Formula  Functional  Remark  Result
cubic SrO (100)/monoclinic AlNbO₄ (20-1) junction, lattice match 2  r2SCAN+rVV10  -  work of separation per unit area 1.31 J/m²; closest atomic contact across the interface 1.96 Å; interface dipole barrier -1.35 eV
film of cubic Fe (110) on orthorhombic P₂O₅ (100)  r2SCAN+rVV10 with HSE06 band edges  this method failed a lab check: a barrier's change between two metals on one substrate  n-type Schottky barrier height 0.829 eV; p-type Schottky barrier height 6.78 eV
cubic RbF (100)/orthorhombic CoAsS (010) junction  r2SCAN+rVV10  -  work of separation per unit area 0.240 J/m²; closest atomic contact across the interface 3.44 Å; interface dipole barrier -0.309 eV
CaSi on Si(110), with segregated Pt  r2SCAN with HSE06 band edges  this method failed a lab check: a barrier's change on adding atoms  n-type Schottky barrier height 0.660 eV; p-type Schottky barrier height 0.459 eV